Computed values

At the ωB97M-V//r2SCAN+rVV10 with a CCSD(T) cluster correction level, the etch step (*O)SiF3 + HF(g) + NH3(g) → *OH + NH3(g) + SiF4(g) (HF breaking the last Si-O back bond, with NH3 as the proton's relay; once the site has reacted with 2 HF) on OH-covered amorphous SiO₂ (4.1 nm⁻²) (initial bond lengths at one Si site: Si–F 1.56, 1.57, 1.57 Å, Si–O 1.60 Å, cell area 1.45 nm²) (remark: not checked against measurements; one patch of a glass that a learned potential made; one site of one small amorphous model; the surface is metastable, as it has a lower form) shows an E_coads of both molecules before reaction (negative if bound) of -1.16 eV, an energy of reaction between the separated reactants and the separated products of -0.16 eV, a reaction energy before product desorption, relative to the separated reactants of -1.00 eV and a total desorption energy of both gaseous products of 0.84 eV.
At the LDA level, Pca2₁ Hf₀.₅Zr₀.₅O₂ with 6.25% Er on cation sites, compensated by vacancies on 1.56% of O sites ((001) growth plane, -2% biaxial strain, disorder represented by a single quasi-random Hf₁₅Zr₁₅Er₂O₆₃ supercell) (remark: not checked against measurements) shows a cell parameter a of 5.102 Å, a unit-cell edge b of 4.911 Å and a c-axis lattice constant of 5.116 Å.
According to PBEsol on r2SCAN+rVV10 geometries, Mg replacing Al at the 180° (21-30) DW in wurtzite-phase AlN (IDB*-type boundary kinked every 2½ cells, advancing by displacement of its kinks, defect in the -1 charge state, 123 Å² of wall per defect) (remark: not checked against measurements; uncorrected for its images' field, which can attract the wall) has an energy barrier for the DW to step through the point defect, easy direction of motion of 1.121 eV, a barrier to the wall stepping through the defect in the less favourable direction of 1.128 eV, an overall activation energy for the domain wall to cross the defect, easier direction of 1.471 eV and an overall activation energy for the domain wall to cross the defect, harder direction of 1.510 eV.
At the PBEsol level, an interstitial fluorine atom in cubic C (space group Fd-3m) (zero net charge, N↑ − N↓ = 1) (remark: from a small supercell, whose images affect the defect strongly; rough, as an atom is too loosely held to be harmonic) shows an on-site force constant of F along the softest direction of 4.6 eV/Å², a F self-force constant in the principal direction of intermediate stiffness of 12.2 eV/Å² and an on-site IFC of F (stiffest axis) of 70.4 eV/Å².
According to transition-state theory on rev-vdW-DF2//r2SCAN+rVV10, the reaction O-H* + MoO2Br2 → O-MoO2Br* + HBr on amorphous Al₂O₃ with 7.2×10¹⁴ OH/cm² (surface cell area 1.11 nm², p = 10 Pa) (remark: this method missed its lab check on sticking probabilities; one patch of a glass that a learned potential made; other bonds change too; the slab has a lower form) has a log10(k_rev/s⁻¹) at 250 °C of 8.3 and a log10 of the reactive sticking probability at 250 °C of 0.0.
According to PBE0-D3(BJ)//ωB97X-D3(BJ), gaseous MoMe(CO) (name: carbonyl(methyl)molybdenum) has an E_elec(S = 3/2) − E_elec(S = 5/2) of 0.23 eV.
At the PBEsol + Landauer transport level, the Σ25 (430)[001] symmetric tilt grain boundary in CsCl-type NiAl (remark: the same calculation in r2SCAN missed its lab check on pure metals' clean boundaries; may depend on the cell's size) shows a specific resistance of 0.441 fΩ m², an electron reflection coefficient R (mean) of 31.3 % and a Landauer conductance per unit cross-sectional area of 0.7090 ×10¹⁵ S/m².
According to LAK on r2SCAN geometries, an In atom (neighbours O at 2.06, 2.08 and 2.23 Å; nearest metal In at 3.13 Å; 1.88 Å from the defect) with the most spin in its sphere at an O vacancy (charge +1; the missing O was bonded to 3 In; nearest metals In at 1.9 Å, In at 2.1 Å, In at 2.7 Å, Zn at 3.0 Å and Zn at 3.3 Å) in amorphous InZnO_x (In/Zn = 1/1) (remark: not checked against measurements; a learned potential made the glass; the isotropic part lacks core polarization; this form is never the stable one in HSE06) has a ¹¹⁵In isotropic hyperfine coupling constant of 2026 MHz, a smallest-magnitude eigenvalue of the In-115 hyperfine matrix of 1941 MHz, an A_mid(¹¹⁵In) (hyperfine principal value of intermediate magnitude) of 1951 MHz and a ¹¹⁵In hyperfine coupling tensor principal component (largest in magnitude) of 2185 MHz.
According to PBE0-D3(BJ) on r2SCAN+rVV10 geometries, the reaction Si-H + CH3OH → Si-OCH3 + H2 of one molecule with one Si-H bond in SiN:H (amorphous, H content 20 at.%, model Si₄₄N₆₂H₂₆) (cleavage of one 1.47 Å bond chosen for a low-lying transition state, between an attacked Si bonded to 1 H and 3 N and a leaving H bonded to 1 Si) (remark: not checked against measurements; the glass is a bond-switching model) has a pre-reactive complex energy relative to the separated reactants (free molecule and empty glass) of -0.94 eV.
According to LDA on r2SCAN+rVV10 geometries, a free-standing ZrO₂ slab (parent phase: polar orthorhombic Pca21, orientation: (111), cation layers: 5) (polar c axis, coverage of 1 NH₃ per 46 Å² on each face) (remark: not checked against measurements) has an energy of the parent bulk crystal relative to the bulk monoclinic (P21/c) phase of 40.1 meV per cation.
At the HISS level, H interstitial in amorphous InGaZnO₄ (cooling rate 3 K/ps) (remark: a learned potential made the glass; leaves out levels buried in the valence band) shows a SD over sites of the filled KS level of H, q = -1 of 0.19 eV.
At the harmonic transition-state theory on rev-vdW-DF2 level, the reaction SiHCH3* → SiCH3* + H* on Ni(111) (remark: this method missed its lab check on barriers; a stray imaginary mode, so a lower structure may lie near; no saddle was found on the path) shows a base-10 logarithm of the per-site reverse rate constant in s⁻¹ at 300 °C and unit coverages of 9.8.